First-principles data

Sc on Hf's site in HfSiO4 (I41/amd) (net spin 2 μB at charge +1 and 1 μB at charge 0) was studied in HISS (remark: the same atoms are lower as another defect; a real capture probably passes through an excited state; such barriers missed their lab check, and real ones can be far lower), where its classical capture barrier from the configuration-coordinate curves (hole capture at charge 0) equals 0.11 eV.
Within DD-r2SCAN, a zirconium–vacancy defect pair (Zr_Ga–V_O) in beta-gallium sesquioxide (on the Ga site with 6 O neighbours at a mean 2.00 Å and the O site with 3 Ga neighbours at a mean 1.87 Å, net spin 0 μB at charge +1 and 1 μB at charge 0) (remark: the pair isn't bound at some charges; such barriers missed their lab check, and real ones can be far lower) is found to have a classical capture barrier from the configuration-coordinate curves (electron capture at charge +1) of 0.08 eV.